Computed values

formula & space group & method & mean atomic volume [Å3/atom] \\
\hline
AgGe2SiP4 & Fmm2, No. 42 & SOGGA & 19.6 \\